r2SCAN gives ordered Au2Ga0.5Al0.5 [P4/mmm, #123] a plasma energy of 7.13 eV, a Fermi-surface rms average of vF of 11.3 ×10⁵ m/s, an electrical resistivity times electron MFP of 11.5 ×10⁻¹⁶ Ω m², an ωp,min of 6.02 eV, a largest intraband plasma frequency of 7.62 eV and a resistivity × MFP along the best axis of 10.2 ×10⁻¹⁶ Ω m².

r2SCAN predicts that intermetallic La2MgRh3Sn4 [P-4m2, #115] has a plasma energy of 3.75 eV, a Fermi-surface rms average of vF of 4.33 ×10⁵ m/s, an electrical resistivity times electron MFP of 16.5 ×10⁻¹⁶ Ω m², an ωp,min of 2.13 eV, a largest intraband plasma frequency of 4.34 eV and a resistivity × MFP along the best axis of 12.9 ×10⁻¹⁶ Ω m².